DFT results

WSi₂C₃ [P6₃mc] by HSE06 hybrid DFT -> volume 11.1 Å³ per atom
Pd₂Si₃ [P6₃/mmc] by DFT (PBEsol) -> bulk modulus 153 GPa
TeSeO₄ [C222₁] by HSE06 hybrid DFT -> calculated band gap 4.05 eV
VBiO5 [C2/c], +1.5% biaxial strain in the (001) plane by r2SCAN meta-GGA -> energy relative to the unstrained cell 1.840 meV/atom, mean in-plane stress, positive in tension 1.246 GPa
LaTeF [P63/mmc] by DFT (PBEsol) -> bulk modulus 76 GPa
BaAl [Cmcm] by r2SCAN meta-GGA -> volume 38.2 Å³ per atom
Hg₄SSe₂Te [R3m] by DFT (PBEsol) -> volume 29.3 Å³ per atom
MgSnBr6 [R-3] by DFT (PBEsol) -> volume 28.0 Å³ per atom
MnRuNiAl [F-43m], +0.75% uniaxial strain along [001] by DFT (PBEsol) (remark: without LO-TO splitting) -> highest zone-center phonon 329 cm⁻¹
KLaO2 [P63/mmc] by DFT (PBEsol) -> elastic constant C33 100.8 GPa, elastic constant C44 16.94 GPa, Poisson's ratio (Hill average) 0.297, longitudinal speed of sound in a polycrystal 4.878 km/s, transverse speed of sound in a polycrystal 2.622 km/s, elastic Debye temperature 331.0 K
Pd₄Sr₄SbAs₃ [Imm2] by DFT (PBEsol) -> formation energy -0.94 eV per atom
AuSn2Sb [R-3m] by DFT (PBEsol) -> bulk modulus 70 GPa
Y₆C₃Se₂S [C2/m], pressure: 3 GPa by HSE06 hybrid DFT (remark: without LO-TO splitting) -> highest zone-center phonon 479 cm⁻¹
Sn₂HgMgP₄ [I4̄], -1.6% uniaxial deformation along [001] by r2SCAN meta-GGA -> volume 25.1 Å³ per atom
BiTlLi₂O₄ [I4̄2m] by GAM (remark: doubtful: it relaxed to a cell whose proportions differ from the given one's by over 8%) -> static dielectric constant 16.1
Hg₃CdSb₄As₄ [R3m] by r2SCAN-L (remark: doubtful: it includes the strain energy of another functional's geometry) -> formation energy 0.13 eV per atom